Computed values

Si at the Σ9 (114)[1-10] symmetric tilt grain boundary in bcc Mo, substituting for Mo, 4.75 solute atoms per nm² by PBEsol + Landauer transport (remark: the same calculation in r2SCAN missed its lab check on pure metals' clean boundaries) -> specific resistance added to the clean boundary's 0.412 fΩ m², specific resistance 1.25 fΩ m², mean electron reflection probability 61.4 %, Landauer conductance per area 0.4899 ×10¹⁵ S/m²
O interstitial at the asymmetric 70° (10 -6 -4 1)/(8 -6 -2 -9) grain boundary in hcp Ru, 137 sites prescreened with a machine-learned potential, this one at rank 71 from the most stable, 0.99 solute atoms per square nanometre by PBEsol + Landauer transport (remark: the same calculation in r2SCAN missed its lab check on pure metals' clean boundaries) -> specific resistance added to the clean boundary's 0.129 fΩ m², specific resistance 0.892 fΩ m², mean electron reflection probability (incident from the (10 -6 -4 1) grain) 55.7 %, mean electron reflection probability (incident from the (8 -6 -2 -9) grain) 61.0 %, Landauer conductance per area 0.6542 ×10¹⁵ S/m²